Computed values

Compound, System, Functional, Result
gas-phase reaction LaCp2Et → LaCp2 + Et, -, PBE0-D3(BJ), "interatomic distance from lanthanum to the carbon atom of the leaving ligand in the reactant 2.484 Å; total Wiberg-Mayer bond order to the dissociating ligand 0.77; relaxed force constant of the cleaved bond, before cleavage 119 N/m; sum of Bader atomic charges over the leaving ligand in the reactant -0.58 e; electronic dissociation energy to unrelaxed fragments 289 kJ/mol"
gas-phase reaction La(iPr)3 → La(iPr)2 + iPr, -, PBE0-D3(BJ), "interatomic distance from lanthanum to the carbon atom of the leaving ligand in the reactant 2.461 Å; total Wiberg-Mayer bond order to the dissociating ligand 0.75; relaxed force constant of the cleaved bond, before cleavage 128 N/m; sum of Bader atomic charges over the leaving ligand in the reactant -0.59 e; electronic dissociation energy to unrelaxed fragments 282 kJ/mol"
gas-phase reaction La(dmp)3 → La(dmp)2 + dmp, dmp: 3-dimethylaminopropyl, PBE0-D3(BJ), interatomic distance from lanthanum to the carbon atom of the leaving ligand in the reactant 2.576 Å; interatomic distance from lanthanum to the nitrogen atom of the leaving ligand in the reactant 2.864 Å; total Wiberg-Mayer bond order to the dissociating ligand 0.90; sum of Bader atomic charges over the leaving ligand in the reactant -0.67 e; electronic dissociation energy to unrelaxed fragments 369 kJ/mol